DFT results

- AlGa$_3$GeO$_8$ in Cm: SevenNet-l3i5 (machine-learned potential) volume per atom 11.0 Å³/atom
- BaSrPdSi in R3m: DFT (PBEsol) elastic constant C$_{33}$ 23.76 GPa, elastic constant C$_{44}$ 2.14 GPa, isotropically averaged Drude plasma energy 2.474 eV, in-plane Drude plasma frequency 2.954 eV, Drude plasma energy ħω_p along the c axis 0.955 eV, (ρλ)_avg over directions 34.36 10⁻¹⁶ Ω m²
- Ga7AlP8 in R3m: DFT (PBEsol) volume per atom 20.2 Å³/atom
- NbRh$_5$ in Cmmm: DFT (PBEsol) Θ$_D$ (elastic) 496.6 K
- Ta$_3$HfV$_2$C$_6$ in P4mm: DFT (PBEsol) elastic constant C$_{33}$ 689.9 GPa, elastic constant C$_{44}$ 178.9 GPa, ν (Hill average) 0.215, longitudinal wave velocity of the polycrystalline aggregate 7.146 km/s, polycrystalline shear wave velocity 4.308 km/s, Θ$_D$ (elastic) 647.3 K
- CaSb$_2$SnO$_6$ in R3: MACE-MPA-0 (machine-learned potential) volume per atom 16.9 Å³/atom
- ordered Cs$_{0.5}$Rb$_{0.5}$HBr$_2$ in I422, at the lattice parameters of CsRbH$_2$Cl$_4$: DFT (PBEsol) (remark: without LO-TO splitting) maximum zone-center phonon frequency (no LO-TO splitting) 1099 1/cm
- YRhH$_6$ in R-3m: RPA@r²SCAN enthalpy of formation -0.37 eV atom⁻¹
- SnHfO$_3$ in R3m: DFT-LDA ε(0) 24.0
- CsRbNaAlH$_6$ in F-43m, (001) in-plane biaxial strain of -0.5%: DFT-LDA calculated lowest direct band-gap energy E$_{dir}$ 2.602 eV
- MoRh2Zn in I4/mmm, on the lattice of TaRh2Zn: PBEsol+DMFT highest long-lived on-site d-electron moment in the paramagnetic (PM) phase 0.371 μ_B, largest instantaneous d-shell magnetic moment 1.831 μ_B, quasiparticle mass enhancement factor m*/m$_b$ 1.258
- Ba2Zn2SiGe in P-6m2: r²SCAN+SOC volume per atom 27.3 Å³/atom